Formula, Space group, Case, Method, γ_surf [J/m^2]
(101̄1) hexagonal Ti₅Ga₃ surface, P6₃/mcm, terminated by Ti over Ga, r²SCAN, 2.0
(001) monoclinic SrAlNbO₅ surface, C2/c, terminated by half a plane of SrAlO over O, r²SCAN, 1.3
Na3LiP2O7, C2221, "(001) surface, ending in half a plane of Na over O", r²SCAN, 0.5
TaGa3, I4/mmm, "(101) surface, ending in half a plane of Ga over Ga and Ta", r²SCAN, 1.4
(111) monoclinic SrCa₅O₆ surface, C2/m, terminated by Ca₂O₂ over SrCaO₂, r²SCAN, 1.2
(110) orthorhombic Ba₂F₅ surface, Ibam, terminated by F over Ba, r²SCAN, 0.4
(100) orthorhombic Bi₂Al₄O₉ surface, Pbam, terminated by Bi over AlO₂, r²SCAN, 1.2
(101̄) double perovskite Sr₂GdSbO₆ surface, -, terminated by O over O and O, r²SCAN, 1.3
MnFeAl2, Pmmm, "(001) surface, ending in half a plane of Mn over Al", r²SCAN, 2.0
(010) monoclinic cobalt monogermanide surface, C2/m, terminated by CoGe over CoGe, r²SCAN, 1.8
(401̄) monoclinic La₄Pd₁₀In₂₁ surface, C2/m, terminated by In over LaIn, r²SCAN, 1.0
Ba3Zr2S7, I4/mmm, "(001) surface, ending in S over Ba", r2SCAN+rVV10, 0.5